First-principles data

compound & space group & case & method & result \\
\hline
CuSrGe(110) surface & #109 & d$_{slab}$ = 4.6 Å & HSE06 hybrid DFT & density of states within about 0.2 eV of the Fermi level 0.299 states/eV per atom \\
Sc5Co4Pd & P4/mmm & (110) surface, 4.3 Å film & r2SCAN meta-GGA & work function 3.26 eV \\